DFT results

monoclinic HfO$_{2}$(010) slab contacted on both sides by TiN(001), with a surplus of 7.5 O atoms nm⁻², N atom (bonded to 1 N at 1.40 Å and 3 Ti at 2.01 to 2.07 Å; 2.6 Å from the defect's centre; in the electrode's outer plane) at interstitial O (0.3 Å into the electrode from the electrode's outer plane) in a stack; r²SCAN ΔSCF (remark: atoms' shifts narrowly missed their lab check; one small model of the interface; includes a wider rearrangement of the stack; atoms move off their sites); E$_{B}$(N 1s, with defect) − E$_{B}$(N 1s, same atom without defect): 1.50 eV
α-Al2O3 (R-3c), interstitial P, charge -1, no free-carrier scattering, 1e20 defects/cm³; r²SCAN + T-matrix and Boltzmann transport (remark: this method missed its lab check on dopants that give free carriers; the defect's scattering is probably a little low); mean phonon-defect scattering rate τ⁻¹ at a frequency of 2 THz: 4.1 ns⁻¹; mean phonon-defect scattering rate τ⁻¹ at a frequency of 3 THz: 33 ns⁻¹; mean phonon-defect scattering rate τ⁻¹ at a frequency of 4 THz: 360 ns⁻¹; mean phonon-defect scattering rate τ⁻¹ at a frequency of 6 THz: 300 ns⁻¹; mean phonon-defect scattering rate τ⁻¹ at a frequency of 8 THz: 250 ns⁻¹; mean phonon-defect scattering rate τ⁻¹ at a frequency of 12 THz: 270 ns⁻¹
Br-substituted β-Si$_{3}$N$_{4}$(10-10) (3.0 N nm⁻² removed from the bare surface, 3 Br added per N removed), in-plane supercell area: 1.32 nm2; r²SCAN+rVV10 (remark: a rebuilt layer, which a real surface needn't reach; this coverage is unstable against its neighbours, or a lower structure was missed); ⟨q$_{Bader}$⟩, added Br, CN_Si = 1: -0.71 e; average Br–Si distance for added Br with 1 bonded Si neighbours: 2.198 Å
polar Pca2₁ HfO$_{2}$ with cation-site fractions of 9.38% Sc and 9.38% P, zero stress, single Hf$_{26}$Sc$_{3}$P$_{3}$O$_{64}$ SQS, homogeneous polarization switching via Pbcm, O ions crossing the cation planes; PBEsol (remark: not checked against measurements); energy barrier to polarisation reversal, ΔE$_{b}$: 152.1 meV per formula unit; end-point energy difference of the switching path (final minus initial) at fixed dopant arrangement: 3.2 meV per formula unit; P$_{s}$ along c (ΔP/2): 75.5 μC/cm²
chlorine diffusion along the CSL heterointerface of Cu(111) and N-terminated TaN(0001) in the WC structure, commensurate 4:3 interface supercell, rotated 30°, TaN strained -0.6%/-0.6%; PBEsol (remark: the same calculation in r2SCAN missed its lab check; an idealized interface); segregation energy, E$_{seg}$, with respect to the most stable bulk site in Cu (negative for attraction): -0.21 eV
diffusion of the interstitial H along the coincidence interface of C54 TiSi2(001) with Si-terminated 3C-SiC(111), 3:7 commensurate surface cells, twist angle 10.7°, in-plane strains of 1.6% and 1% in SiC, axes chosen so that a < b < c; RPBE (remark: the same calculation in r2SCAN missed its lab check; an idealized interface); migration barrier E$_{m}$, [110] direction: 0.75 eV; E$_{m}$ (in-plane, ⊥ [110]): 0.75 eV; minimum migration barrier over directions, relative to the bulk value: 0.37 eV; migration barrier in the easiest direction minus the bulk's, plus the segregation energy: 0.06 eV
MgO (Fm-3m), B on Mg's site next to Ga on Mg's site, charge +2, atom: O with 1 B at 1.41 Å and 4 Mg at 2.18 to 2.24 Å, 1.4 Å from the defect; r2SCAN; ground-state partial charge on oxygen from Bader analysis: -1.67 e; change in O Bader charge relative to the perfect crystal: 0.00 e
tetragonal (P42/nmc) ZrO$_{2}$ co-doped with 6.25 at.% Mg and 6.25 at.% W (cation basis), 0 GPa, Zr$_{28}$Mg$_{2}$W$_{2}$O$_{64}$ quasirandom supercell, single configuration; r²SCAN+rVV10 (remark: this method missed its lab check; the tetragonal cell is distorted, and is tetragonal only on average); one third of the trace of the static dielectric tensor at fixed strain: 43.6; lowest principal static dielectric constant at constant strain: 19.7; intermediate principal component of the static permittivity tensor (clamped): 49.3; highest principal component of the static clamped-strain permittivity: 61.6
SiHI2 adsorbed on Ni/Si-terminated NiSi(111) precovered with 1.7 CH2CHCH2 per nm², 1.16 nm² cell; rev-vdW-DF2 (remark: this method missed its lab check on clean surfaces; an adsorbed state may be short-lived); ΔE$_{f}$ (vs. HI(g), SiH$_{4}$(g), H$_{2}$(g)): -2.74 eV; E$_{ads}$ − E$_{ads}$(clean surface), positive if weaker: 0.05 eV
all-amorphous HfO$_{2}$-on-Al$_{2}$O$_{3}$ stack, Al atom (bonded to 5 O at 1.84 to 1.93 Å; 4.0 Å from the defect's centre; 5.0 Å into the amorphous Al2O3 from the other interface) at interstitial H (charge +1; 4.9 Å into the amorphous Al2O3 from the interface) in a stack; HSE06 (remark: one small model of the interface); net charge on Al from ground-state IAO population analysis: 1.33 e
beta-Ga$_{2}$O$_{3}$, vanadium atom occupying a Ga lattice site, charge 0, spin 1, on the Ga site with 6 O at a mean 2.00 Å, about Cs symmetry, nucleus: Ga with 6 O at 1.94 to 2.08 Å, 3.05 Å from the atom with the most spin, mean of 2 alike; r²SCAN on HSE06 geometries; nuclear quadrupole coupling constant (NQCC) of gallium-69: 8.94 MHz; N↑ − N↓ in the atom's Voronoi cell: 0.007 electrons
*CH$_{3}$C(CH$_{3}$)CH$_{3}$ → *CH$_{3}$C(CH$_{2}$)CH$_{3}$ + *H on NiAl(100) (Al-terminated); harmonic transition-state theory on rev-vdW-DF2 (remark: this method missed its lab check on barriers); log10 of the forward rate constant in s⁻¹ at 200 °C: 3.0; log10 of the forward rate constant in s⁻¹ at 300 °C: 4.6; log10 of the forward rate constant in s⁻¹ at 400 °C: 5.8; common logarithm of the rate constant of the back reaction in s⁻¹ per site, at 300 °C and unit coverages: -0.2